According to rev-vdW-DF2, H2 adsorbed on Mo(321) already carrying 3.0 (CH3)3CN adsorbates per square nanometre (1.67 nm² cell) (remark: the layer rearranges into a higher form than its reference, and a lower one may exist; an adsorbed state may be short-lived; it may split as it lands; the layer has a lower arrangement that the search missed; the search may have missed a lower arrangement of the layer) has a d_min(H–Mo), adsorbate H to surface Mo of 1.89 Å and a d(H–H) in the adsorbate of 0.90 Å.